Calculated properties

HSE06 with spin–orbit coupling gives the In0.1875Al0.6875Ga0.125P/AlP interface, (110) orientation, at the in-plane lattice constant of GaP an E_c(second layer) - E_c(first layer) of -0.0492 eV, an E_v(first layer) - E_v(second layer) of 0.314 eV, a calculated band gap of the first layer of 1.93 eV and a calculated band gap of the second layer of 2.19 eV.
HSE06 with spin–orbit coupling gives In0.75Al0.1875Ga0.0625P/Zn0.3125Cd0.1875Mg0.5S on GaAs(110) (remark: this method failed a lab check: barrier for electrons) an E_c(second layer) - E_c(first layer) of 0.0544 eV.
HSE06 with spin–orbit coupling predicts that the HgxMg1−xS (x = 0.4375)/GaAs interface, (110) orientation, at the in-plane lattice constant of Ge (remark: this method failed a lab check: barrier for electrons) has an E_c(second layer) - E_c(first layer) of 0.478 eV.
HSE06 with spin–orbit coupling predicts that the AlxGa1−xAs (x = 0.125)/AlxGa1−xAs (x = 0.375) interface, (110) orientation, at the in-plane lattice constant of GaAs has an E_c(second layer) - E_c(first layer) of 0.227 eV, an E_v(first layer) - E_v(second layer) of 0.144 eV, a calculated band gap of the first layer of 1.44 eV and a calculated band gap of the second layer of 1.81 eV.